Computed values

compound, symmetry, system, method, result
Cu2CdGeTe4, I-42m, "(110) surface, ending in Te over 2 Cu and, on the other side, ending in CdGeTe2 over Te", r2SCAN+rVV10, mean surface energy γ 0.53 J/m²; isotropic part of the mean tensile surface stress 0.6 N/m
Y₂Co₂Cu, "Immm, orthorhombic", "(011) face, top layer Cu, then Co and, on the other side, top layer Co, then Y", r²SCAN, mean surface energy γ 1.42 J/m²; isotropic part of the mean tensile surface stress 1.2 N/m
L12 TiZn3, Pm-3m, "(110) surface, ending in 2 Zn over TiZn and, on the other side, ending in TiZn over 2 Zn", r²SCAN, mean surface energy γ 1.78 J/m²; isotropic part of the mean tensile surface stress 0.7 N/m
4Hb-TaS2, P63/mmc, "(0001) surface, ending in S over Ta and S", r2SCAN+rVV10, mean surface energy γ 0.21 J/m²; cleavage energy Ecl 26.8 meV/Å^2; isotropic part of the mean tensile surface stress 0.0 N/m
LaCu₇O₁₂, "Im3̄, cubic", "(100) face, top layer half a plane of O, then 2 O and 4 Cu and, on the other side, top layer half a plane of O, then LaCu₃O₄", r²SCAN, mean surface energy γ 1.44 J/m²; isotropic part of the mean tensile surface stress 1.5 N/m
NbMn₂ Laves phase, -, "(101̄1) face, top layer Nb, then 2 Mn and, on the other side, top layer NbMn, then Mn", r²SCAN, mean surface energy γ 2.41 J/m²; isotropic part of the mean tensile surface stress 0.6 N/m
SrNb₄O₆, "P4/mmm, tetragonal", "(100) face, top layer SrNbO₃, then Nb₃O₃ and, on the other side, top layer Nb₃O₃, then SrNbO₃", r²SCAN, mean surface energy γ 1.40 J/m²; isotropic part of the mean tensile surface stress 2.5 N/m
Ba₂Ir₃O₁₀, "C2/m, monoclinic", "(001) face, top layer IrO₂, then 2 O and, on the other side, top layer Ba, then BaO₂", r²SCAN, mean surface energy γ 0.83 J/m²; isotropic part of the mean tensile surface stress 0.3 N/m